Task: estimate the HISS+SOC result for triclinic BiBaO₃ (space group P1̄).
Answer: electronic density of states near the Fermi level (within about 0.4 eV) 0.001 states/eV per atom